Compound & System & Method & Remark & Stable charge across the gap of amorphous In2O3 [e] \\
\hline
C_O with added F near the a-HfO2/a-In2O3 interface & 2.3 Å from interface 1 on the amorphous In2O3 side & r2SCAN & one site in one model; shallow levels aren't counted; includes a wider rearrangement of the stack & 5 \\